First-principles data

[DFT (r2SCAN)] CuAl (Pm-3m), on the lattice of NiAl: average distance from each atom to its closest neighbor = 2.479 Å, average Cu-site bond length (8 nearest neighbors) = 2.479 Å
[DFT (r2SCAN)] Ca3Sn2GeF18 (R32, rhombohedral), lattice parameters set to Sr3Sn2GeF18 values: average distance from each atom to its closest neighbor = 1.978 Å, average Ca-site bond length (6 nearest neighbors) = 2.330 Å
[DFT (r2SCAN)] Pt2GeSi (P4/nmm), on the lattice of Ni2GeSi: average distance from each atom to its closest neighbor = 2.318 Å, average Pt-site bond length (10 nearest neighbors) = 2.543 Å
[DFT-PBEsol] MgMnZn2N (P4/mmm, tetragonal), lattice parameters set to MgMnNi2N values: average distance from each atom to its closest neighbor = 2.039 Å, average Zn-site bond length (2 nearest neighbors) = 1.922 Å
[DFT (r2SCAN)] W6Si3C2N (P2, monoclinic), +1% biaxial strain in (001), no Poisson relaxation: average distance from each atom to its closest neighbor = 2.285 Å, shortest bond length from C to its first coordination sphere = 2.180 Å, maximum first-shell C–neighbour separation r_max = 2.208 Å
[DFT-PBEsol] SbPTe2S4 (P1), on the lattice of AsPTe2S4: average distance from each atom to its closest neighbor = 2.285 Å, average Sb-site bond length (3 nearest neighbors) = 2.496 Å
[DFT (r2SCAN)] K2AgCl (Cmcm, orthorhombic), sheared by +6.75% between the [001] and [100] axes: average distance from each atom to its closest neighbor = 3.023 Å, shortest bond length from Cl to its first coordination sphere = 3.098 Å, maximum first-shell Cl–neighbour separation r_max = 3.349 Å
[DFT-PBEsol] Cu2NBr (P-6m2, hexagonal), lattice parameters set to Cu2NI values: average distance from each atom to its closest neighbor = 2.044 Å, mean first-shell distance ⟨R⟩ for the Br site = 2.127 Å
[DFT (r2SCAN)] SnCdSSe (P2/m), -2.4% biaxial strain in the (001) plane, other dimensions held: average distance from each atom to its closest neighbor = 2.794 Å, shortest bond length from Cd to its first coordination sphere = 2.753 Å, maximum first-shell Cd–neighbour separation r_max = 2.807 Å
[r²SCAN+rVV10] GeClI (Pnma), on the lattice of SnClI: average distance from each atom to its closest neighbor = 2.505 Å, average Ge-site bond length (5 nearest neighbors) = 2.847 Å
[DFT (r2SCAN)] ScSbSe3, freestanding sheet, biaxial in-plane strain ε = +0.8%: average distance from each atom to its closest neighbor = 2.737 Å, thickness between the outermost atoms = 6.477 Å, shortest bond length from Sc to its first coordination sphere = 2.629 Å, maximum first-shell Sc–neighbour separation r_max = 2.888 Å
[rVV10] C10F8 (P21/c), +2.4% uniaxial strain along [010], other dimensions held: average distance from each atom to its closest neighbor = 1.359 Å, shortest bond length from C to its first coordination sphere = 1.344 Å, maximum first-shell C–neighbour separation r_max = 1.447 Å
[DFT (r2SCAN)] bismuth oxyiodide (BiOI), freestanding sheet, biaxial in-plane strain ε = +0.75%: average distance from each atom to its closest neighbor = 2.703 Å, thickness between the outermost atoms = 6.126 Å, shortest bond length from Bi to its first coordination sphere = 2.354 Å, maximum first-shell Bi–neighbour separation r_max = 2.354 Å
[DFT (r2SCAN)] HfTaVN3 (P3m1, trigonal), lattice parameters set to HfTaNbN3 values: average distance from each atom to its closest neighbor = 2.204 Å, average V-site bond length (6 nearest neighbors) = 2.188 Å
[DFT (r2SCAN)] ZnBi2 (P-3m1, trigonal), sheared by +3.6% between the [1-100] and [0001] axes: average distance from each atom to its closest neighbor = 2.792 Å, shortest bond length from Bi to its first coordination sphere = 2.792 Å, maximum first-shell Bi–neighbour separation r_max = 3.096 Å
[DFT (r2SCAN)] TaNbRu2Cu4 (Pmm2, orthorhombic), [001] axis strained by +2%, remaining dimensions unchanged: average distance from each atom to its closest neighbor = 2.607 Å, shortest bond length from Ta to its first coordination sphere = 2.541 Å, maximum first-shell Ta–neighbour separation r_max = 2.765 Å
[DFT (r2SCAN)] yttrium ruthenate pyrochlore, [001] axis strained by -1.5%, remaining dimensions unchanged: average distance from each atom to its closest neighbor = 2.047 Å, shortest bond length from Y to its first coordination sphere = 2.189 Å, maximum first-shell Y–neighbour separation r_max = 2.429 Å
[DFT (r2SCAN)] HfMoCN (P3m1, trigonal), lattice parameters set to NbMoCN values: average distance from each atom to its closest neighbor = 2.189 Å, average Hf-site bond length (6 nearest neighbors) = 2.265 Å
[DFT (r2SCAN)] Cd2Mn2SeTe3 (P3m1, trigonal), lattice parameters set to Cd2Zn2SeTe3 values: average distance from each atom to its closest neighbor = 2.675 Å, average Mn-site bond length (4 nearest neighbors) = 2.663 Å
[DFT-PBEsol] Zr2PdMn3Al2 (P3m1, trigonal), +1.6% biaxial strain in (10-10), no Poisson relaxation: average distance from each atom to its closest neighbor = 2.571 Å, shortest bond length from Pd to its first coordination sphere = 2.555 Å, maximum first-shell Pd–neighbour separation r_max = 2.886 Å
[DFT (r2SCAN)] TiZnAl (P6_3/mmc, hexagonal), [1-100] axis strained by +2%, remaining dimensions unchanged: average distance from each atom to its closest neighbor = 2.604 Å, shortest bond length from Zn to its first coordination sphere = 2.473 Å, maximum first-shell Zn–neighbour separation r_max = 2.492 Å
[hybrid DFT (HSE06)] Co2WSi3 (P-4m2, tetragonal), +1.6% biaxial strain in (001), no Poisson relaxation: average distance from each atom to its closest neighbor = 2.365 Å, shortest bond length from Si to its first coordination sphere = 2.357 Å, maximum first-shell Si–neighbour separation r_max = 2.379 Å
[r²SCAN+rVV10] SnIn4Te7 (P-3m1), on the lattice of SnSb4Te7: average distance from each atom to its closest neighbor = 2.970 Å, average In-site bond length (6 nearest neighbors) = 3.046 Å
[DFT (r2SCAN)] BaIrO2 (Cmcm, orthorhombic), +2% biaxial strain in (010), no Poisson relaxation: average distance from each atom to its closest neighbor = 2.214 Å, shortest bond length from O to its first coordination sphere = 2.036 Å, maximum first-shell O–neighbour separation r_max = 2.036 Å
[r²SCAN+D3(BJ)] gold(III) chloride (AuCl3) (P2_1/c, monoclinic), +2.25% biaxial strain in (001), no Poisson relaxation: average distance from each atom to its closest neighbor = 2.284 Å, shortest bond length from Cl to its first coordination sphere = 2.258 Å, maximum first-shell Cl–neighbour separation r_max = 2.358 Å
[DFT (r2SCAN)] BaLuCuS2Se (Cmcm), on the lattice of BaLaCuS2Se: average distance from each atom to its closest neighbor = 2.607 Å, average Lu-site bond length (6 nearest neighbors) = 2.836 Å
[DFT (r2SCAN)] Ta3NbMo2 (I4/mmm), +1% biaxial strain in the (001) plane, other dimensions held: average distance from each atom to its closest neighbor = 2.818 Å, shortest bond length from Nb to its first coordination sphere = 2.837 Å, maximum first-shell Nb–neighbour separation r_max = 2.845 Å
[HSE06+D3] bromotrifluoromethane (CBrF3) (Cmc2_1, orthorhombic), lattice parameters set to CClF3 values: average distance from each atom to its closest neighbor = 1.447 Å, mean first-shell distance ⟨R⟩ for the Br site = 1.911 Å
[DFT (r2SCAN)] Ba2PdHg3Ga4 (P-4m2, tetragonal), lattice parameters set to Ba2PdAu3Ga4 values: average distance from each atom to its closest neighbor = 2.807 Å, mean first-shell distance ⟨R⟩ for the Hg site = 2.672 Å
[DFT (r2SCAN)] cadmium fluoride (CdF2), freestanding sheet: average distance from each atom to its closest neighbor = 2.256 Å, thickness between the outermost atoms = 1.970 Å, unit cell dimension a = 3.515 Å, average F-site bond length (3 nearest neighbors) = 2.256 Å
[DFT (r2SCAN)] BaSn (P6_3/mmc, hexagonal), lattice parameters set to BaBi values: average distance from each atom to its closest neighbor = 3.505 Å, average Sn-site bond length (8 nearest neighbors) = 3.565 Å
[DFT (r2SCAN)] silver dicyanamide (AgC2N3) (Pnma, orthorhombic), +2.4% biaxial strain in (100), no Poisson relaxation: average distance from each atom to its closest neighbor = 1.338 Å, shortest bond length from N to its first coordination sphere = 1.171 Å, maximum first-shell N–neighbour separation r_max = 1.287 Å